{"formula": "ordered Mg0.25Hg0.75S0.5Te0.5", "sg": "R3m", "case": "+2% isotropic strain within the (0001) plane", "xc": "r2SCAN meta-GGA", "softest optical mode frequency at q = 0 (negative if unstable) [cm-1]": 16.52}
{"formula": "ordered Sn0.4Ge0.6S0.4Se0.6", "sg": "R3m", "case": "-1.5% uniaxial deformation along [0001]", "xc": "HSEsol", "calculated bandgap [eV]": 0.35}
{"formula": "Ba2GaO6Sb", "sg": "Fm-3m", "xc": "r2SCAN meta-GGA", "remark": "doubtful", "one-third of the trace of the high-frequency dielectric tensor": 4.555, "zero-frequency electronic refractive index (directional average)": 2.134}
{"formula": "Sn2Ge3SeTe4", "sg": "R3m", "case": "-2.4% biaxial strain in the (11-20) plane", "xc": "r2SCAN+rVV10", "remark": "doubtful: the gap is so narrow that the bands may be crossed or inverted", "calculated lowest direct bandgap [eV]": 0.354}
{"formula": "BeHgCdSe3", "sg": "Imm2", "xc": "SevenNet-0 (machine-learned potential)", "V/N [A^3/atom]": 25.3}
{"formula": "MgCd5ZnTe7", "sg": "R3m", "xc": "DFT (PBEsol)", "θD^el [K]": 168.3}
{"formula": "CuC2N2O2", "sg": "P-1", "xc": "DFT (PBEsol)", "remark": "not the ground state", "calculated bandgap [eV]": 0.84}
{"formula": "CaMg6Sc", "sg": "P-6m2", "case": "on the lattice of CaMg6Y", "xc": "r2SCAN-L", "electronic DOS in a window of about ±0.2 eV centered on the Fermi energy [states/eV per atom]": 0.778}